First-principles data

Compound  Symmetry  Case  Theory  Remark  Top optical phonon [cm-1]
TlPSSe2  Immm  same cell size and shape as CsPSSe2  PET-OMAD-S (machine-learned potential)  without LO-TO splitting  498
SrCaHf2N4  P4mm  -  r2SCAN+D3(BJ)-ATM  without LO-TO splitting  761
LaPtGe3  I4mm  +3% strain along the [001] axis, no transverse cell relaxation  MACE-MPA-0 (machine-learned potential)  without LO-TO splitting  199
Pb5SSe3Te  I4mm  uniaxially strained by -2.25% along [001]  GFN1-xTB (tight binding)  without LO-TO splitting  273
Y3InO  Pm-3m  -  MACE-MPA-0 (machine-learned potential)  without LO-TO splitting  316
K2Tl3InI6  C2  -  PET-OMAD-S (machine-learned potential)  without LO-TO splitting  115
monoclinic Ag2CO3  -  under +0.75% shear between [001] and [010]  PBEsol  without LO-TO splitting  1496
Na2HgSiS4  I-42m  -  vdW-DF3-opt2  without LO-TO splitting  516
ZrTaMo2  Fm-3m  -  PBEsol  without LO-TO splitting  231
Ag3PSe4  Pmn21  -  r²SCAN  without LO-TO splitting  418
NiPt2Au9  C2/m  (001) plane strained biaxially by +3%  PET-OMat-S (machine-learned potential)  without LO-TO splitting  180
SnGe2Te3  Cm  -  r²SCAN  without LO-TO splitting  151
TiPt2S3Se3  P3m1  -  r2SCAN+D3(BJ)  without LO-TO splitting  338
InGa3AlSb5  R3m  +2% biaxial strain in the (0001) plane  PBEsol  without LO-TO splitting  309
ordered AlP0.75As0.25  Amm2  -  PBEsol  without LO-TO splitting  426
MgCd4SeTe4  Imm2  -  r²SCAN  without LO-TO splitting  266